DFT results

1. Hf₂NbCN [R3m]: vdW-DF-cx (remark: doubtful: it includes the strain energy of another functional's geometry) heat of formation -1.2 eV atom⁻¹